Calculated properties

Te4Zr5 (I4/m, #87) was studied in r2SCAN, for the best-conducting or the mean polarisation (remark: above a zero of ε1 at 1.25 eV that is too damped to count), where its lowest plasmon excitation energy (polarization-averaged or polarized along the best-conducting direction) equals 17.90 eV. SeTe (C2/m, #12) was studied in r2SCAN+rVV10, for the best-conducting or the mean polarisation, where its lowest plasmon excitation energy (polarization-averaged or polarized along the best-conducting direction) equals 6.12 eV.